Compound; Symmetry; Case; Functional; Result
Mo1 Re1 S2 Se2; -; free-standing 2D crystal, biaxial strain ε∥ = +0.8%; PET-OMat-S (machine-learned potential); "energy relative to the unstrained structure 1.263 meV atom⁻¹; avg. in-plane σ2D (tension > 0) 0.820 N/m"
In2 S1 Te1; Fmmm, #69; uniaxial [001] strain of +1.6%; DFT (PBEsol); "energy relative to the unstrained structure 0.553 meV atom⁻¹; uniaxial normal stress (compression negative) 0.534 GPa"
TiVO4; P-421m; +1.5% uniaxial strain along [110]; SevenNet-l3i5 (machine-learned potential); "energy relative to the unstrained structure 2.086 meV atom⁻¹; uniaxial normal stress (compression negative) 3.938 GPa"
inverse perovskite Ca3PbO; -; uniaxial [110] strain of -1%; r2SCAN+rVV10; "energy relative to the unstrained structure 0.802 meV atom⁻¹; uniaxial normal stress (compression negative) -1.239 GPa"